Calculated properties

DFT (r2SCAN) gives Ta$_3$SiN$_4$ in Pm$\bar{3}$m, cubic (remark: has imaginary modes; without LO-TO splitting) an ω$_{max}$(Γ) of 455 cm^-1.
r²SCAN+rVV10 gives SeF in P1, triclinic (remark: without LO-TO splitting) an ω$_{max}$(Γ) of 668 cm^-1.